Computed values

| Crystal | Space group | Case | Method | Ballistic conductance per area (across the (0001) plane) [×10¹⁵ S/m²] | Ballistic conductance per area (across the (10-10) plane) [×10¹⁵ S/m²] | Ballistic conductance per area (across the (11-20) plane) [×10¹⁵ S/m²] | Ballistic conductance per area (across the (10-11) plane) [×10¹⁵ S/m²] |
|---|---|---|---|---|---|---|---|
| Re$_{2}$C | P6$_{3}$/mmc, No. 194 | r2SCAN structure | HSE06 | 0.888 | 0.494 | 0.490 | 0.553 |